First-principles data

r²SCANh gives Ti2MnNi4Sb4 [I-42m] a volume per atom of 18.2 Å³/atom.

diffusion Monte Carlo on cohesion (with LDA's fixed nodes, against r²SCAN) predicts that MgB2C2 [Pnnm] has a DMC correction to the cohesive energy of -0.15 eV atom⁻¹.

r²SCAN+rVV10 gives Sn3GaAs5 [P3m1] a formation energy from the elements of -0.09 eV atom⁻¹.

r2SCAN meta-GGA gives the (110) surface plane of ordered Rb0.25K0.5Li0.25Ge0.5Si0.5 [Pmmn] (remark: may be polar) a surface formation energy of 0.32 J/m².

r2SCAN meta-GGA predicts that Ge2Si3Se5 [P-1] has a calculated smallest direct gap of 1.15 eV.

r2SCAN meta-GGA gives RhPt3O5 [P42/mmc] a total magnetic moment per atom of 0.00 Bohr magnetons per atom.

r2SCAN meta-GGA gives Mo2WN3 [P3m1] a volume per atom of 10.1 Å³/atom.

r²SCAN+rVV10 predicts that CrPoAt [P21/m] has a formation energy from the elements of -0.30 eV atom⁻¹.

r²SCAN+rVV10 gives Sn3CrP4 [P21] a crystal density of 4.78 g/cm3, a formation energy ΔEcp relative to the most competing phases of 62 meV/atom, an E_coh per atom of 3.69 eV atom⁻¹ and a density of states at the Fermi energy of 0.25 per eV per atom.

r²SCAN+rVV10 predicts that Bi2PdMn2 [C2/m] has a total magnetic moment per atom of 1.60 Bohr magnetons per atom.

r2SCAN meta-GGA gives Zn3GaN3 [R3m] a B0 of 161 GPa.

r²SCAN+rVV10 predicts that antimony telluride iodide (SbTeI) [P3m1] (orbitals: I Sb Te) has a Te p contribution to the monolayer valence band maximum of 47 %, an I s contribution to the monolayer conduction band minimum of 5 %, an I p contribution to the monolayer conduction band minimum of 11 %, a Sb s contribution to the monolayer conduction band minimum of 0.00 %, a Sb p contribution to the monolayer conduction band minimum of 66 % and a Te s contribution to the monolayer conduction band minimum of 8 %.

r²SCAN+rVV10 predicts that Cd3Pr2Sb4 [Pc] has a volume per atom of 30.6 Å³/atom.

r²SCAN+rVV10 gives ordered Mg0.5Hg0.25Cd0.25Te [Pmn21] a crystal density of 5.32 g/cm3, a formation energy ΔEcp relative to the most competing phases of 12 meV/atom and an E_coh per atom of 2.64 eV atom⁻¹.

r2SCAN meta-GGA predicts that beryllium diphosphide (BeP2) [I41/amd] has a crystal density of 2.51 g/cm3, an E_coh per atom of 3.86 eV atom⁻¹ and a density of states at the Fermi energy of 0.009 per eV per atom. Experiment gives BeP2 (phase not stated) a density of 2.49 g/cm³.

r2SCAN meta-GGA gives Mo5Si2 [C2] a formation energy from the elements of -0.30 eV atom⁻¹.